Computed values

substrate-free ZrO₂ film 8 cation layers thick, cut parallel to the (110) plane of the cubic Fm-3m crystal, adsorbate density 2 H₂O/36 Å² on each face / r2SCAN+rVV10 (remark: this method missed its lab check; the film left that phase as it relaxed, and what it became depends on the search; rough, as the bare film leaves this phase) / adsorption energy per H₂O relative to the bare film (negative if favorable) -1.856 eV
freestanding polar orthorhombic (Pmn2_1) HfO₂ (101) slab with 6 cation layers, indexed on a 3.4 × 5.1 × 3.8 Å cell, 1×2 cell, with 1 × (O²⁻ added on the positive face and O²⁻ taken off on the negative face) per 52 Å² cell / PBEsol on r2SCAN+rVV10 geometries (remark: not checked against measurements; includes the effect of the field from its faces' net charge; it may have no barrier to the lower form; rough, as the bare film leaves this phase; only metastable) / (E − E_bare)/N for N charge pairs placed on the film's surfaces 3.414 eV